orthorhombic Rh2Lu2Sb (Immm, No. 71) by r2SCAN+SOC -> density of states within about 0.2 eV of the Fermi level 0.373 states/eV per atom
tetragonal AlNi6Hf (P4/mmm, No. 123) by PBEsol -> density of states within about 0.2 eV of the Fermi level 0.744 states/eV per atom, shear modulus (Hill average) 93.35 GPa, Young's modulus (Hill average) 242.8 GPa, elastic constant C11 284.2 GPa, elastic constant C12 157.1 GPa, elastic constant C13 168.4 GPa
rhombohedral ZnSiAs2 (R3m, No. 160), at 4.5 GPa by MGGAC -> density of states within about 0.2 eV of the Fermi level 0.043 states/eV per atom
tetragonal ZnCaPN (P4/nmm, No. 129) by HSE06 -> density of states within about 0.2 eV of the Fermi level 0.083 states/eV per atom
SnSe (R-3m), on the lattice of GeSe by r2SCAN+rVV10+SOC -> density of states within about 0.2 eV of the Fermi level 0.279 states/eV per atom, mean Fermi velocity 5.827 10⁵ m/s
orthorhombic SnInSb2 (Cmmm, No. 65), on the lattice of AuSnSb2 by HSE06 -> density of states within about 0.2 eV of the Fermi level 0.431 states/eV per atom
cubic V4NbHf (F-43m, No. 216) by LDA -> density of states within about 0.2 eV of the Fermi level 1.644 states/eV per atom
cubic Cu3V (Pm-3m, No. 221) by PBEsol -> density of states within about 0.2 eV of the Fermi level 0.679 states/eV per atom, mean Fermi velocity 3.467 10⁵ m/s, spin polarisation near the Fermi level -13.38 %, shear modulus (Hill average) 51.09 GPa, Young's modulus (Hill average) 138.1 GPa, elastic constant C11 190.0 GPa
trigonal SnCSi (P3m1, No. 156) by LDA -> density of states within about 0.2 eV of the Fermi level 0.352 states/eV per atom
tetragonal AgZn2W (P4/mmm, No. 123) by r2SCAN+SOC -> density of states within about 0.2 eV of the Fermi level 0.306 states/eV per atom
L12 PtCu3 by LDA -> density of states within about 0.2 eV of the Fermi level 0.488 states/eV per atom, mean Fermi velocity 4.977 10⁵ m/s
monoclinic AuAsTe (Cm, No. 8) by HSE06+D3(BJ) -> density of states within about 0.2 eV of the Fermi level 0.258 states/eV per atom